Os2PO5 (space group I41/amd), -3% uniaxial strain along [001], other dimensions held / r2SCAN / mean nearest-neighbour distance 1.725 Å / minimum distance from P to its nearest neighbors 1.524 Å / first-shell P bond distance (max.) 1.524 Å